DFT-r2SCAN predicts that ordered FeCo2In0.5Al0.5 [R-3m, no. 166] (remark: doubtful: the average over energy may be far from the value at the Fermi level itself, and can even change the other way) has a density of states within about 0.4 eV of the Fermi energy of 0.375 states/eV per atom and a spin polarization near the Fermi level of -7.24 %. rSCAN gives the neutral V_{Bi} defect in TlBi2 [P6/mmm, no. 191] (36-atom cell) a density of states within about 0.4 eV of the Fermi energy of 0.421 states/eV per atom. DFT-PBEsol gives the La_{Y} defect in yttrium monobromide [P-3m1, no. 164] (12.5% La) (remark: doubtful: the cells may differ in a second way, such as a distortion that only some of them made, so their differences needn't come from the stated change) a density of states within about 0.4 eV of the Fermi energy of 0.899 states/eV per atom. DFT-PBE predicts that TaTi3Si4 [Pmmm, no. 47] has a density of states within about 0.4 eV of the Fermi energy of 0.578 states/eV per atom. DFT (LDA) gives IrTe2 [P-3m1] a density of states within about 0.4 eV of the Fermi energy of 0.529 states/eV per atom. DFT-r2SCAN predicts that the Zn_{Ga} defect (site 3 of 3) in Ga3Al3N5As [Cm, no. 8] (11.1% Zn) (remark: doubtful) has a density of states within about 0.4 eV of the Fermi energy of 0.022 states/eV per atom. DFT-r2SCAN gives a neutral C vacancy (site 5 of 6) in GeSi6C6Sn [Cm] (42-atom cell) a density of states within about 0.4 eV of the Fermi energy of 0.161 states/eV per atom. DFT-r2SCAN gives the Fe_{Ru} defect in ThRu2B2 [Fddd, no. 70] (12.5% Fe) a density of states within about 0.4 eV of the Fermi energy of 0.345 states/eV per atom. DFT-PBE gives orthorhombic TiNiSi [Pnma] (remark: doubtful: the average over energy may be far from the value at the Fermi level itself, and can even change the other way) a density of states within about 0.4 eV of the Fermi energy of 0.528 states/eV per atom. DFT-PBE gives the Se_{N} defect in Ga4P3N [P-43m, no. 215] (1 in 4) a density of states within about 0.4 eV of the Fermi energy of 0.083 states/eV per atom. DFT-PBE gives the Mo_{Ru} defect in Ru2RhCoAl4 [P4/mmm, no. 123] (25% Mo) a density of states within about 0.4 eV of the Fermi energy of 0.558 states/eV per atom, a spin polarization near the Fermi level of -8.46 %, a total spin magnetic moment of the cell of 2.092 μB and a highest spin moment of any atom of 0.973 μB. DFT-PBEsol gives Ba2BiPbO6 [C2/m] a density of states within about 0.4 eV of the Fermi energy of 0.099 states/eV per atom. PBE+D3(BJ) predicts that the neutral V_{Ta} defect (next to 3 S and 3 Se) in ordered TaMoS0.5Se3.5 [P3m1, no. 156] (36-atom cell) has a density of states within about 0.4 eV of the Fermi energy of 0.319 states/eV per atom. PW91 gives CsCl-type LiAg a density of states within about 0.4 eV of the Fermi energy of 0.269 states/eV per atom. DFT (LDA) predicts that the neutral V_{W} defect (site 2 of 3) in TaW3GeSi7 [Cm, no. 8] (36-atom cell) has a density of states within about 0.4 eV of the Fermi energy of 0.234 states/eV per atom. DFT (LDA) gives LiZrSiP [P4/nmm, no. 129] a density of states within about 0.4 eV of the Fermi energy of 0.180 states/eV per atom.